[MGGAC] C₁₉H₁₄F₆N₂ (P1̄), pressure: 0.5 GPa (remark: doubtful): directionally averaged hole effective mass (harmonic mean) = 4.897 mₑ
[r2SCAN] In4GaP2As3 (Cm): heat of formation = -0.38 eV atom⁻¹
[PBEsol] SnGe (Amm2), -0.5% uniaxial strain along [100]: cell volume per atom = 22.5 Å³ per atom
[PBEsol] Fe₇TiZr (Cm): cell volume per atom = 12.5 Å³ per atom
[PBEsol] beta-MoMgO₄ (C2/m), uniaxial strain ∥ [100]: +1.5%: energy difference ΔE with respect to the unstrained lattice = 0.859 meV/atom, σ_uniaxial (tensile > 0) = 1.544 GPa
[BEEF-vdW] Ni3Sn2Sb (Cmcm): cell volume per atom = 17.8 Å³ per atom
[SevenNet-0+D3(BJ) (machine-learned potential)] CrRb₃O₈ (I4̄2m): cell volume per atom = 15.9 Å³ per atom
[PET-OMat-S (machine-learned potential)] Cu5In2Sn (I4/mmm): heat of formation = 0.12 eV atom⁻¹